Calculated properties

- rhombohedral Cu8Ag in R-3: EAM (force field) (remark: without LO-TO splitting) highest Γ-point phonon frequency 234 1/cm
- monoclinic RhAsP in P21/c: PET-OMAD-S (machine-learned potential) (remark: without LO-TO splitting) highest Γ-point phonon frequency 464 1/cm
- orthorhombic AuTa5 in Cmmm: PBEsol (remark: without LO-TO splitting) highest Γ-point phonon frequency 178 1/cm
- tetragonal InIr2Nb2 in P4/mbm: PBEsol (remark: without LO-TO splitting) highest Γ-point phonon frequency 266 1/cm
- monoclinic TaTi2Zr3N6 in C2/m: PET-OMAD-S (machine-learned potential) (remark: without LO-TO splitting) highest Γ-point phonon frequency 572 1/cm
- monoclinic HgAg2GeS3Te in Cm: PBEsol (remark: without LO-TO splitting) highest Γ-point phonon frequency 359 1/cm
- hexagonal Mn6Ge2P in P-62m: MACE-MPA-0 (machine-learned potential) (remark: without LO-TO splitting) highest Γ-point phonon frequency 439 1/cm
- monoclinic Al7Co2Fe2 in C2/m: EAM (force field) (remark: without LO-TO splitting) highest Γ-point phonon frequency 332 1/cm
- tetragonal Pt3Co in P4/mmm: PBEsol (remark: without LO-TO splitting) highest Γ-point phonon frequency 254 1/cm
- monoclinic BiSb3Se6 in P21/m: MACE-MPA-0 (machine-learned potential) (remark: without LO-TO splitting) highest Γ-point phonon frequency 201 1/cm
- CdSnGe2O6 in C2/c: MACE-MPA-0 (machine-learned potential) (remark: without LO-TO splitting) highest Γ-point phonon frequency 731 1/cm
- HfCo2P2 in P-3m1: PET-OMat-S (machine-learned potential) (remark: without LO-TO splitting) highest Γ-point phonon frequency 407 1/cm
- rhombohedral NiPtF2 in R-3m: PET-OMat-S (machine-learned potential) (remark: without LO-TO splitting) highest Γ-point phonon frequency 506 1/cm
- tetragonal ordered BeSe0.5Te0.5 in I-42d: PBEsol (remark: without LO-TO splitting) highest Γ-point phonon frequency 571 1/cm
- tetragonal PdNbHf in P4/nmm: PBEsol (remark: without LO-TO splitting) highest Γ-point phonon frequency 225 1/cm
- monoclinic PtSn2Hf2Se10 in Cm: rVV10 (remark: without LO-TO splitting) highest Γ-point phonon frequency 221 1/cm
- monoclinic HgCsFCl2 in P21/m: PBEsol (remark: without LO-TO splitting) highest Γ-point phonon frequency 401 1/cm
- orthorhombic Ga3La3Ge in Imm2: PBEsol (remark: without LO-TO splitting) highest Γ-point phonon frequency 238 1/cm
- rhombohedral Zn4HgSTe4 in R3m: PBEsol (remark: without LO-TO splitting) highest Γ-point phonon frequency 301 1/cm
- ScIn3S6 in P21/m: PET-OMat-S (machine-learned potential) (remark: without LO-TO splitting) highest Γ-point phonon frequency 331 1/cm
- HfNbMn2 in Fm-3m: PBEsol (remark: without LO-TO splitting) highest Γ-point phonon frequency 235 1/cm
- hexagonal BiBaK in P63/mmc: PBEsol (remark: without LO-TO splitting) highest Γ-point phonon frequency 131 1/cm
- monoclinic PtSnO4 in C2/m: rVV10 (remark: without LO-TO splitting) highest Γ-point phonon frequency 536 1/cm
- Co2NiAl3 in P3m1: r2SCAN (remark: doubtful; without LO-TO splitting) highest Γ-point phonon frequency 362 1/cm